First-principles data

Compound, Case, Theory, Effective coordination number of nitrogen, Mean N bond length [Å]
"wurtzite GaN alloyed with Be and Hf at 16.7% and 16.7% of the cation sites, respectively", "fully relaxed, single Ga32Be8Hf8N48 SQS", r²SCAN+rVV10, 3.9, 1.936